Simulation summary

Crystal & System & Method & Remark & E$_{s}$ at the lowest-energy site per atom, relative to gas-phase He [eV] \\
\hline
added helium atom in amorphous Ta$_{36}$Si$_{14}$N$_{50}$ & in one cell, at the most stable site, with nearby atoms N 2.48, N 2.52, N 2.54, N 2.55, N 2.57, N 2.59, Si 2.66, Ta 2.68, Ta 2.77, N 2.80, Ta 2.93, Ta 3.16, Ta 3.18, Ta 3.22 Å away, without zero-point energy & RPBE on rescaled r²SCAN geometries & not checked against measurements; a cell of the glass isn't fully settled; a learned potential made the glass & 0.76 \\